First-principles data

[transition-state theory on r2SCAN+rVV10] a single Ta adatom on W(100) (remark: this method missed its lab check on barriers; the slab's magnetism may be an artefact; the prefactor is assumed, and may be tenfold off): per-path rate constant for adatom exchange with a surface atom at 25 °C = 1.2e-25 s⁻¹, per-path rate constant for adatom exchange with a surface atom at 100 °C = 4e-18 s⁻¹, per-path rate constant for adatom exchange with a surface atom at 250 °C = 1.4e-09 s⁻¹, per-path rate constant for adatom exchange with a surface atom at 400 °C = 8e-05 s⁻¹
[ωB97X-D3(BJ)] formation of Zr(SiF3)F3 from ZrF4 and SiF2 via gas-phase insertion (remark: a species has a lower isomer): Zr Hirshfeld charge (product) = 0.93 e, Si Hirshfeld charge (product) = 0.40 e
[r2SCAN on HSE06 geometries] GaN, Ga-site Ca, charge 0, spin 1/2, about Cs symmetry, nucleus: Ga with 4 N at 1.93 to 1.95 Å, 4.67 Å from the atom with the most spin, mean of 2 alike: e²qQ/h for ⁶⁹Ga = -4.83 MHz, Voronoi spin population of the atom = 0.003 electrons
[DFT-r2SCAN] Al in Fm-3m, vacancy-assisted W migration, on Al's site, paired with a vacancy of Al (remark: this method missed its lab check on differences between solutes): Q with thermal equilibrium vacancies = 3.43 eV, Q at fixed vacancy concentration = 2.70 eV
[DFT-r2SCAN] amorphous Ga-Zn-O with Ga:Zn = 2:1, Ga atom (bonded to 5 O; 3.49 Å from the defect) at an O vacancy holding one H (charge -1; as H on metal; the missing O was bonded to 3 Ga; nearest metals Ga at 1.2 Å, Ga at 1.8 Å, Ga at 2.8 Å, Ga at 2.9 Å and Zn at 3.5 Å) (remark: such values missed their lab check; a learned potential made the glass; metals trap two of the electrons): quadrupole interaction constant C_Q of the ⁷¹Ga nucleus = 9.2 MHz, electric field gradient asymmetry parameter = 0.28
[r2SCAN+rVV10] C/V(110) (single adatom) (remark: not checked against measurements; the slab's magnetism may be an artefact): adatom adsorption energy E_ads (gas-phase atom as zero, negative if bound) = -8.492 eV
[DD-PBE0 on HSE06 geometries] monoclinic O2Zr, complex formed by a H interstitial and Zr-site Y, charge -1, spin 1/2, about C1 symmetry, nucleus: Zr with 7 O at 2.05 to 2.29 Å, 5.7 Å from the atom with the most spin (remark: hardly checked against measurements for such a metal; this charge is never the stable one; much of the isotropic part may be the PAW potential's error; the isotropic part is numerically unsure by about 3 MHz; the orbital term is left out, and may be large; the isotropic part lacks core polarization): ⁹¹Zr isotropic hyperfine coupling constant = -6.20 MHz
[r2SCAN molecular dynamics] non-crystalline SiO2 with F, in reconstructed form, one impact of a neutral 35 eV Ar atom, incident along the normal, aimed at a point 0.1 Å from the highest Si atom, on a line that passes 0.89 Å from F 0.8 Å above the top and 0.10 Å from Si 0.4 Å below the top, slab at 0 K (remark: one trajectory, not a mean; a learned potential made the glass): Ar projectile depth at deepest penetration (from the topmost host atom, positive downward) = -0.81 Å, distance of closest approach between the projectile and any F atom = 1.59 Å, distance of closest approach between the projectile and any O atom = 1.87 Å, distance of closest approach between the projectile and any Si atom = 1.67 Å, maximum E_recoil over all O atoms of the slab = 6.69 eV, maximum E_recoil over all Si atoms of the slab = 3.13 eV
[rev-vdW-DF2] the reaction SiHF* → SiF* + H* on Ni/Si-terminated NiSi(010) (axes b < a < c): length of the breaking Si-H bond in the transition state = 2.50 Å, ν‡ (magnitude of the imaginary frequency, fixed slab) = 318 cm⁻¹, total net Bader charge of the adsorbed species in the TS geometry = 0.05 e, ZPE correction to Ea,fwd = -0.07 eV
[DFT-r2SCAN] InP in P6_3mc, wurtzite structure, in tension along [10-10], other stresses relaxed: transverse strain ε_[-12-10] under an applied tensile strain of 1% = -0.4 %, transverse strain ε_[-12-10] under an applied tensile strain of 2.5% = -0.9 %, transverse strain ε_[-12-10] under an applied tensile strain of 5% = -1.6 %, transverse strain ε_[-12-10] under an applied tensile strain of 7.5% = -2.2 %, transverse strain ε_[-12-10] under an applied tensile strain of 10% = -2.8 %, transverse strain ε_[-12-10] under an applied tensile strain of 12.5% = -3.2 %
[DFT-r2SCAN] amorphous In-Ga-Zn oxide (In:Ga:Zn = 5:1:3), Zn atom (bonded to 4 O and 1 H; to 4 O without the defect; 2.03 Å from the defect) at two interstitial H from a split H2 (charge 0; as one H on metal and a hydroxyl; the metals nearest to either H are Zn at 1.7 Å, Zn at 2.0 Å, In at 2.5 Å, In at 2.6 Å and In at 2.6 Å) (remark: such values missed their lab check; a learned potential made the glass): ⁶⁷Zn NMR quadrupolar coupling parameter C_Q = 14.6 MHz, electric field gradient asymmetry parameter = 0.75
[r2SCAN on HSE06 geometries] monoclinic HfO2 in P21/c, Mg on Hf's site next to interstitial Cu, charge 0, spin 1/2, about C1 symmetry, nucleus: O with 1 Cu at 1.91 Å, 2 Hf at 2.07 to 2.16 Å and 1 Mg at 2.14 Å, 1.91 Å from the atom with the most spin (remark: in a test radical the isotropic part was over 25% off the all-electron value): ¹⁷O isotropic hyperfine coupling constant = -46.9 MHz, uniaxial hyperfine constant b of the oxygen-17 nucleus (A∥ = a + 2b) = -17.1 MHz
[BEEF-vdW on rev-vdW-DF2 geometries] bare tetragonal SrTiO3(001), TiO2-ended, ordered monolayer of the sulfonic acid C4H10O3S (R-SO3H → RSO3* + H*, R = butyl, H* on a surface anion), 2.2 molecules per nm², 2 per cell (remark: not checked against measurements): average reaction energy per adsorbate (uncoated surface and gas as reference, negative = favourable) = -2.57 eV
[r2SCAN+rVV10] polar orthorhombic (Pca21) HfO2 with Sc on 3.12% of the cation sites and P on 3.12% of the cation sites, stress-free, one quasi-random Hf30ScPO64 cell: orientationally averaged static dielectric constant, clamped cell = 21.3, clamped static relative permittivity along a (long axis) = 18.7, low-frequency dielectric constant along [010], clamped cell = 22.4, static dielectric constant parallel to the polarization axis c at constant strain = 22.8
[r2SCAN+rVV10] initially unpassivated rhodium (111) surface with chlorine adsorbed to an areal density of 8.0 atoms/nm², reaction Cl(g) → Cl(surface), 0.75 nm² cell (remark: this method missed its lab check; r2SCAN+rVV10's magnetism here may be an artefact): coverage-averaged reaction energy, 0 → this coverage = -3.34 eV
[r2SCAN with half a core hole] non-crystalline Ga2O3, mean spectrum of 8 random O atoms, defect-free, quenched sample 5, 1 eV broadening, energy scale calibrated to ZnO's measured peak (remark: such values missed their lab check; a learned potential made the glass): onset energy of the oxygen K-edge NEXAFS spectrum at the 0.25 Mb level = 532.67 eV, center of mass of the O K-edge XAS spectrum between 528 and 548 eV = 539.45 eV, energy position E_max of the only O K-edge XAS maximum = 535.3 eV